We ran r²SCAN+rVV10 on the (2-1-13) surface of WSe7F48 (R-3) and found that its surface energy is 0.1 J/m^2.
We ran DFT (r2SCAN) on a (11-20) slab of AlSe (R3m, rhombohedral) and found that its surface energy is 0.7 J/m^2.
We ran DFT (r2SCAN) on the (010) surface of Ti5Al2Sn (Fmmm) and found that its surface energy is 1.8 J/m^2.
When a (10-1) slab of BiSc3S6 (P21/m, monoclinic) is calculated with DFT (r2SCAN), the surface energy is 0.5 J/m^2.